First-principles data

USrCa$_{2}$O$_{6}$ in R-3 was studied in MACE-MPA-0 (machine-learned potential), where its B$_{0}$ equals 90 GPa. Within PBEsol, Au$_{7}$Ir in Fm-3m is found to have a B$_{0}$ of 195 GPa. Within HSE06, CrBaLi$_{2}$O$_{4}$ in I-42m (cell parameters taken from Li$_{2}$SrCrO$_{4}$) is found to have a B$_{0}$ of 127 GPa. Within PET-OMat-S (machine-learned potential), CdSrPBr in R3m is found to have a B$_{0}$ of 20 GPa. Within EAM (force field), Ag$_{2}$Co$_{3}$Ti$_{2}$ in R3m is found to have a B$_{0}$ of 138 GPa. MnCs$_{3}$Cl$_{5}$ in I4/mcm was studied in r2SCAN, where its B$_{0}$ equals 13 GPa. Within MACE-MPA-0 (machine-learned potential), ErTi3N4 in P6_3/mmc, hexagonal is found to have a B$_{0}$ of 236 GPa. Within LDA, YSi$_{3}$ in Pm-3m is found to have a B$_{0}$ of 96 GPa. NbNi2Pt3Al2 in P3m1 was studied in PET-OMat-S (machine-learned potential), where its B$_{0}$ equals 185 GPa. AlS$_{2}$ in P-1 was studied in rev-vdW-DF2, where its B$_{0}$ equals 23 GPa. Within r2SCAN, lithium hexafluorotantalate in P4$_{2}$/mcm is found to have a B$_{0}$ of 37 GPa. Within AM05, Ag2AuAl in P4/mmm is found to have a B$_{0}$ of 127 GPa.